We ran PBEsol, with the gap widened to HSE06's on LiAsO3 (R3c) (carriers: electrons) and found that its electronic part of the relative permittivity after widening the bandgap to that of HSE06 is 4.2 and its static relative permittivity ε_r with the bandgap opened to match HSE06 is 17.5.

We ran PBEsol, with the gap widened to HSE06's on Hg2GeSe4 (I-42m) (carriers: holes) and found that its electronic part of the relative permittivity after widening the bandgap to that of HSE06 is 8.4 and its static relative permittivity ε_r with the bandgap opened to match HSE06 is 16.1.

When MoO3 (Ama2) (carriers: holes) is calculated with PBEsol, with the gap widened to HSE06's, the electronic part of the relative permittivity after widening the bandgap to that of HSE06 is 4.9 and the static relative permittivity ε_r with the bandgap opened to match HSE06 is 20.8.

When orthorhombic ZnGeN2 (Pna21) is calculated with PBEsol, with the gap widened to HSE06's, the electronic part of the relative permittivity after widening the bandgap to that of HSE06 is 5.2 and the static relative permittivity ε_r with the bandgap opened to match HSE06 is 10.0.